At the r2SCAN level, TcO(SO₄) (Cmc2₁, #36) shows an average volume per atom of 13.5 A^3/atom. At the r2SCAN+rVV10 level, hexagonal CsCuCl₃ (P6₁22, #178) (remark: the magnetic order is undecided) shows a maximum atomic magnetic moment μ_max of 0.58 μ_B and a saturation magnetization of 0.09 T. Experimentally, it has an ordered moment of 0.58 μB (hexagonal, for Cu, 4.2 K).